| crystal | symmetry | case | theory | result |
|---|---|---|---|---|
| SrMg2As2O8 | R-3 | - | r²SCAN | ε∞ (isotropic average) 3.015; zero-frequency electronic refractive index (directional average) 1.736; birefringence n∥ − n⊥ relative to the optic axis -0.015 |
| MnCo2Pb3 | Cmmm | lattice parameters set to MnCo2Sn3 values | DFT-LDA | electronic DOS in a window of about ±0.2 eV centered on the Fermi energy 0.793 states/eV per atom; spin polarisation in the vicinity of the Fermi level -13.27 %; maximum local spin moment 2.596 μB |
| Y2BiO2 | I4/mmm | - | r²SCAN | electronic DOS in a window of about ±0.2 eV centered on the Fermi energy 0.118 states/eV per atom |
| CrB-type ScSi | Cmcm | - | DFT-LDA | cell volume per atom 17 Å3/atom |